Computed values

Calculations on a (101) slab of ZrFe5P3 (zirconium iron phosphide) (space group No. 62) (ZrFe termination above Fe) with r2SCAN yield a WF of 4.00 eV.

Calculations on a (112) slab of Ba3Cu2O5 (barium copper oxide) (space group No. 71) (BaO termination above Cu, from the bulk band edges) with HSE06 yield an electron affinity (EA) of 1.61 eV.

With r²SCAN+rVV10, we obtain for the (1-10) C20H26MnN4O12S2 surface (space group No. 2) (H2O (out of CH2O) termination above 2 O (out of HO2), 2 H, H, 2 H (out of CH2), H (out of H2N), C3O (out of C4O), CS, MnC2H3N2O4 (out of MnC2H4N2O4) and CS, from the bulk band edges) an ionization energy of 4.95 eV.

With r²SCAN with HSE06 band edges, we obtain for a nitrogen-for-sulfur substitution (N_S) in ordered CaSe0.2S0.8 (space group No. 12) (4i site at (0.2, 0, 0.3)) a (2+/0) CTL above the VBM of 0.50 eV, a (2+/0) CTL below the CBM of 2.74 eV, a (0/−) CTL above the VBM of 1.18 eV and a (0/−) CTL below the CBM of 2.06 eV.